DFT results

compound	symmetry	system	method	ω at 50% κ_ph accumulation (100 nm grains) [cm-1]	ω at 90% κ_ph accumulation (100 nm grains) [cm-1]
Fe3V2Ge2	R3m	T/K = 300	DFT (r2SCAN)	129	267
SnCuDy3Se7	P63	T/K = 300	DFT (r2SCAN)	33	98
MoUO5	Pcca	T/K = 300	r2SCAN+U	87	326
CrPdO4	Cmmm	T/K = 600	DFT (r2SCAN)	156	319